DFT results

[r2SCAN] orthorhombic ScSi₂Y₂ [Immm, no. 71]: maximum local magnetic moment = 0.28 Bohr magnetons, saturation magnetization = 0.00 T, magnitude of the spin polarization at the Fermi level = 0.00 %, energy gain of the FM state over the most stable alternative spin configuration = -54 meV per magnetic atom
[r2SCAN] cubic Cd₂P₅ (110) [F4̄3m, no. 216]: surface energy per unit area = 0.57 J/m2
[r2SCAN] hexagonal GaN₃Y₄ [P6₃/mmc, no. 194]: incompressibility = 123 GPa
[r2SCAN+rVV10] tetragonal NOTi₄ [I4₁md, no. 109]: V/N = 12.2 Å³/atom